We ran DFT-r2SCAN on DyNiGe (Pnma) and found that its electron-phonon coupling strength is 0.47, its percentage of the electron-phonon coupling constant λ from the three lowest branches is 16 %, its superconducting transition temperature neglecting 4f magnetic moments is 0.70 K, its superconducting transition temperature from an anisotropic calculation without 4f moments is 0.76 K, its McMillan superconducting critical temperature in the absence of 4f moments is 0.78 K and its Allen–Dynes Tc neglecting 4f magnetic moments is 0.80 K.